DFT results

* WTi3C4 [R-3m], neutral W-on-Ti antisite (site 2 of 2), 32-atom cell: DFT-r2SCAN density of states within about 0.4 eV of the Fermi energy 0.299 states/eV per atom